Simulation summary

ScTiHf$_2$Pd$_{12}$ [I4/mmm], uniaxially strained by -0.5% along [100]; r²SCAN; cell volume per atom 15.5 Å³/atom
C10H10Br2CdN6O2 [P-1]; HSE06+D3(BJ); calculated direct band gap 3.336 eV